| formula | space group | system | functional | remark | result |
|---|---|---|---|---|---|
| NbMoGe<sub>4</sub> | Pmc2<sub>1</sub>, orthorhombic | V<sub>Mo</sub><sup>×</sup>, 24-atom cell | GGA-PBEsol | - | mean radial displacement of the defect's first coordination shell (positive outward) -0.019 Å; displacement d<sub>max</sub> of the most displaced host atom 0.234 Å |
| Ga<sub>3</sub>AlAsP<sub>2</sub>Sb | Aem2, orthorhombic | Hg<sub>Al</sub>, 1 in 4 | GGA-PBEsol | - | calculated widest DOS gap near the Fermi level E<sub>F</sub> 0.393 eV; calculated ε(lowest unoccupied) − ε(highest occupied) 0.000 eV |
| IrPtSi<sub>2</sub> | P2<sub>1</sub>/m, monoclinic | (010) facet, 5.4 Å film | r²SCAN | - | work function φ 4.89 eV |
| SiGe<sub>5</sub> | I-4m2, tetragonal | - | GGA-PBE | doubtful: it includes the strain energy of another functional's geometry | formation energy from the elements 0.03 eV/atom |